First-principles data

formula	symmetry	case	theory	result	experiment
Li6Mg3CrGe2O12	Pm	-	r²SCAN+U	lowest Γ-point optical vibrational wavenumber 103 cm^-1	-
nickel tin oxide (NiSnO3)	R-3	-	hybrid DFT (HSE06)	theoretical minimum vertical gap between the valence and conduction bands 3.39 eV	-
gadolinium bismuth titanium oxide (GdBiTi2O7)	P2_1	-	r²SCAN+U	volume per atom 12.2 Å³/atom	-
zinc-blende GaN	F-43m	start: r²SCAN	G0W0 from r²SCAN	minimum direct G0W0 band gap (r2SCAN starting point) 3.32 eV; G₀W₀/r²SCAN gap difference E_g(direct) − E_g(fundamental) 0.00 eV	band gap 3.3 eV (zincblende, 0 K)